Calculated properties

We ran DFT-r2SCAN on InAl2N3 (P63mc) and found that its incompressibility is 180 GPa.

We ran DFT-r2SCAN on LiPd (P-6m2, #187) and found that its incompressibility is 88 GPa.

When La2MgTiO6 (P21/c) is calculated with r2SCAN+rVV10, the incompressibility is 163 GPa.

We ran r2SCAN+rVV10 on Ca2In2Se5 (P-3m1, #164) and found that its incompressibility is 36 GPa.